Calculated properties

compound & symmetry & method & lattice constant a [Å] & measured \\
\hline
Co2MnGe & Fm-3m & vdW-DF-cx & 5.665 & a = 5.744 Å (Cu2MnAl type) \\